We ran DFT (PBEsol) on ZrVCu2Si4 in P4mm (remark: without LO-TO splitting) and found that its highest-frequency Γ mode without LO–TO splitting is 386 1/cm.

When Ag5Al4 in Immm is calculated with PET-OMAD-S (machine-learned potential) (remark: without LO-TO splitting), the highest-frequency Γ mode without LO–TO splitting is 299 1/cm.

We ran MACE-MPA-0 (machine-learned potential) on Cd7Se6Te in R3m (remark: without LO-TO splitting) and found that its highest-frequency Γ mode without LO–TO splitting is 181 1/cm.

When GaIn3AlN5 in R3m is calculated with DFT (PBEsol) (remark: without LO-TO splitting), the highest-frequency Γ mode without LO–TO splitting is 732 1/cm.

When HgGeSe in P3m1, no. 156 is calculated with DFT-LDA (remark: without LO-TO splitting), the highest-frequency Γ mode without LO–TO splitting is 181 1/cm.

We ran r2SCAN meta-GGA on Nb3Mn2Ag in P4/mmm, no. 123 (remark: without LO-TO splitting) and found that its highest-frequency Γ mode without LO–TO splitting is 287 1/cm.

When Sb2AsTe in R-3m, no. 166 is calculated with PET-OMat-S (machine-learned potential) (remark: without LO-TO splitting), the highest-frequency Γ mode without LO–TO splitting is 145 1/cm.

We ran DFT (PBEsol) on TiRhAuSn in F-43m, no. 216 (remark: without LO-TO splitting) and found that its highest-frequency Γ mode without LO–TO splitting is 172 1/cm.